DFT results

DFT-PBEsol predicts that a tin-for-magnesium substitution (Sn_Mg) in magnesium monoxide (Fm-3m, no. 225) (charge +2) has a distance from Sn to O (the 6 nearest O) of 2.07 Å and a stretching force constant between Sn and O (the 6 nearest O) of 7.9 eV/Å².